Simulation summary

ordered Ga0.25Al0.75N(011) surface (Pm), terminated by GaAlN2 over Al2N2, from the bulk band edges / HSE06 hybrid DFT / VBM depth below vacuum: 6.61 eV
lanthanum aluminate (Cmcm), Sm atom occupying a La lattice site, Wyckoff position 8e at (0.33, 0, 0) / r2SCAN with HSE06 band edges / N_unpaired (excluding 4f, q = +1): 1 / N_unpaired (excluding 4f, q = 0): 0.00
Ba6Pt2As (C2/m) / r2SCAN+rVV10 / d_interlayer (bulk): 7.57 Å / min. interlayer contact length: 4.85 Å
magnesium nickel oxide MgNi4O8 (R-3m), (01-12)-oriented surface, terminated by O over Ni2O2, from the bulk band edges / r2SCAN+U / VBM depth below vacuum: 7.20 eV